Simulation summary

r²SCAN run on half-Heusler HoPtSb, calculated at 600 K finished: cubic anharmonic force as a percentage of the harmonic force at classical thermal displacements = 22, Γ_4ph as a percentage of Γ_total for heat-carrying phonons = 14, Wigner coherence term as a percentage of total κL = 3
r2SCAN+rVV10 run on BaAgBiS3 (space group P2_1/m, #11), calculated at 300 K finished: cubic anharmonic force as a percentage of the harmonic force at classical thermal displacements = 23, Γ_4ph as a percentage of Γ_total for heat-carrying phonons = 15, Wigner coherence term as a percentage of total κL = 22
r²SCAN run on CaAu2F8 (space group P4/mcc, #124), calculated at 300 K finished: cubic anharmonic force as a percentage of the harmonic force at classical thermal displacements = 17, Γ_4ph as a percentage of Γ_total for heat-carrying phonons = 18, Wigner coherence term as a percentage of total κL = 24
r²SCAN run on β-lead(IV) oxide, calculated at 600 K finished: cubic anharmonic force as a percentage of the harmonic force at classical thermal displacements = 23, Γ_4ph as a percentage of Γ_total for heat-carrying phonons = 18, Wigner coherence term as a percentage of total κL = 6
r2SCAN+U run on MgFeRhO4 (space group P4_122, #91), calculated at 600 K finished: cubic anharmonic force as a percentage of the harmonic force at classical thermal displacements = 22, Γ_4ph as a percentage of Γ_total for heat-carrying phonons = 5, Wigner coherence term as a percentage of total κL = 4
r2SCAN+rVV10 run on CaMg5Bi4 (space group P-3m1, #164), calculated at 300 K finished: cubic anharmonic force as a percentage of the harmonic force at classical thermal displacements = 24, Γ_4ph as a percentage of Γ_total for heat-carrying phonons = 14, Wigner coherence term as a percentage of total κL = 9
r²SCAN run on tetragonal pentamolybdenum trisilicide (space group I4/mcm, #140), calculated at 600 K finished: cubic anharmonic force as a percentage of the harmonic force at classical thermal displacements = 16, Γ_4ph as a percentage of Γ_total for heat-carrying phonons = 5, Wigner coherence term as a percentage of total κL = 7
r²SCAN run on AuRhS2 (space group C2/c, #15), calculated at 600 K finished: cubic anharmonic force as a percentage of the harmonic force at classical thermal displacements = 21, Γ_4ph as a percentage of Γ_total for heat-carrying phonons = 17, Wigner coherence term as a percentage of total κL = 2
r²SCAN run on BaIn2Si3O10 (space group P2_1/m, #11), calculated at 600 K finished: cubic anharmonic force as a percentage of the harmonic force at classical thermal displacements = 19, Γ_4ph as a percentage of Γ_total for heat-carrying phonons = 13, Wigner coherence term as a percentage of total κL = 25
r²SCAN run on BaRhAsO6 (space group P312, #149), calculated at 300 K finished: cubic anharmonic force as a percentage of the harmonic force at classical thermal displacements = 14, Γ_4ph as a percentage of Γ_total for heat-carrying phonons = 6, Wigner coherence term as a percentage of total κL = 4
r2SCAN+U run on YNi2SbO6 (space group R3, #146), calculated at 300 K finished: cubic anharmonic force as a percentage of the harmonic force at classical thermal displacements = 14, Γ_4ph as a percentage of Γ_total for heat-carrying phonons = 3, Wigner coherence term as a percentage of total κL = 3
r2SCAN+rVV10 run on Cs4Au2BiSb (space group Amm2, #38), calculated at 300 K finished: cubic anharmonic force as a percentage of the harmonic force at classical thermal displacements = 30, Γ_4ph as a percentage of Γ_total for heat-carrying phonons = 17, Wigner coherence term as a percentage of total κL = 22